Simulation summary

NaBeAs (sodium beryllium arsenide) in P6̄m2
functional: PBEsol
remark: doubtful
conduction-band effective mass: 0.38 mₑ

Ba₂Ag₅YSe₅S in Cm
functional: r2SCAN
conduction-band effective mass: 0.54 mₑ

In4GaAlP6 in P3m1
functional: r2SCAN
conduction-band effective mass: 0.14 mₑ

SbInO₃ in Pna2₁
functional: PBEsol
conduction-band effective mass: 1.52 mₑ

Sr₂AuP (strontium gold phosphide) in Fm3̄m
functional: MS2
conduction-band effective mass: 0.16 mₑ

Mg₂SnSiAs₄ in I4̄
functional: PBEsol+D3(BJ)
conduction-band effective mass: 0.10 mₑ

SrSnF₆ (strontium tin fluoride) in Fm3̄m
functional: r2SCAN
conduction-band effective mass: 0.72 mₑ

Pb₂CdO₂I₂ in C2/m
functional: rVV10
conduction-band effective mass: 0.44 mₑ

Ag₂HgBr₂I₂ in P1
functional: LAK
conduction-band effective mass: 0.28 mₑ

MgZn₃S₂Te₂ in R3m
functional: PBEsol
conduction-band effective mass: 0.13 mₑ

PbGeO₄ in Pnc2
functional: PBEsol
remark: doubtful: the gap is so narrow that the bands may be inverted
conduction-band effective mass: 0.10 mₑ

Ca₂ZnO₃ (calcium zinc oxide) in C2/m
functional: r2SCAN
conduction-band effective mass: 0.36 mₑ

NaInI₄ (sodium indium iodide) in I4̄
functional: WC
conduction-band effective mass: 2.54 mₑ

Cs2ThBr2I4 in C2/m
functional: PBEsol
conduction-band effective mass: 1.37 mₑ

ZrSi₃Ge₄ in R3m
functional: r2SCAN
remark: doubtful
conduction-band effective mass: 0.45 mₑ

BeHg₃S₄ (beryllium mercury sulfide) in I4̄2m
functional: HISS
conduction-band effective mass: 0.16 mₑ

Cs₂SrCaBr₆ (cesium strontium calcium bromide) in Fm3̄m
functional: r²SCAN+rVV10
conduction-band effective mass: 0.35 mₑ

SrSe3 in P-421m
functional: GLLB-SC
conduction-band effective mass: 0.67 mₑ

Sc₄S₃O₅ in Cm
functional: r2SCAN
remark: doubtful
conduction-band effective mass: 1.27 mₑ

RbLiI2 in Immm
functional: PBEsol
conduction-band effective mass: 0.32 mₑ

CsBeBrCl₂ in Cc
functional: r2SCAN
conduction-band effective mass: 0.42 mₑ

Be₂HgZnSe₄ (beryllium mercury zinc selenide) in P3m1
functional: PBEsol+D3(BJ)
conduction-band effective mass: 0.09 mₑ

CsLi₂SbBr₆ in R3̄
functional: PBEsol
conduction-band effective mass: 0.71 mₑ

MgPdO₃ (magnesium palladium oxide) in P6₃22
functional: r²SCAN+D3(BJ)
conduction-band effective mass: 1.61 mₑ

Ba-Mg-Bi compound Ba₂MgBi₂ in Cmc2₁
functional: r2SCAN
conduction-band effective mass: 0.13 mₑ

Cs₂CaI₂Cl₂ in I4/mmm
functional: vdW-DF3-opt2
conduction-band effective mass: 0.43 mₑ

TlHI₂ in I4/mcm
functional: PBEsol
conduction-band effective mass: 0.23 mₑ

Sc₂InAlN₄ (scandium indium aluminum nitride) in Pm
functional: LDA
conduction-band effective mass: 0.26 mₑ

In₃GaSe₂S₂ in Cm
functional: optB88-vdW
conduction-band effective mass: 0.26 mₑ

In₄Al₂As₃P₃ in P3m1
functional: HLE17
conduction-band effective mass: 0.09 mₑ

SrY2F8 in C2/m
functional: GLLB-SC
conduction-band effective mass: 0.70 mₑ

SrAlGaS4 in I222
functional: r2SCAN
remark: doubtful
conduction-band effective mass: 0.54 mₑ